gas-phase reaction Fe(dmae)2 → Fe(dmae) + dmae, dmae: 2-dimethylaminoethoxo / PBE0-D3(BJ) (remark: a ground state's spin is unsure) / Fe-O distance to the leaving ligand in the reactant 1.874 Å / Fe-N distance to the leaving ligand in the reactant 2.225 Å / total Wiberg-Mayer bond order to the leaving ligand 0.68 / Bader charge on the leaving ligand in the reactant -0.66 e / electronic dissociation energy to unrelaxed fragments 474 kJ/mol
the gas-phase reaction Fe(hfac)2 → Fe(hfac) + hfac, hfac: hexafluoroacetylacetonato / PBE0-D3(BJ) / Fe-O distance to the leaving ligand in the reactant 1.951 Å / total Wiberg-Mayer bond order to the leaving ligand 0.64 / Bader charge on the leaving ligand in the reactant -0.77 e / electronic dissociation energy to unrelaxed fragments 542 kJ/mol